crystal & symmetry & functional & valence-band spin splitting [meV] & valence-band linear Rashba/Dresselhaus spin-splitting coefficient [eV Å] & SOC-induced conduction-band spin splitting [meV] & linear spin-splitting coefficient of the conduction band [eV Å] \\
\hline
CsNaLiH3 & Cmcm & r2SCAN+SOC & 0.00 & 0.00 & 0.00 & 0.00 \\
C$_8$H$_7$N$_3$O$_3$S & P-1 & r2SCAN+SOC & 0.00 & 0.00 & 0.00 & 0.00 \\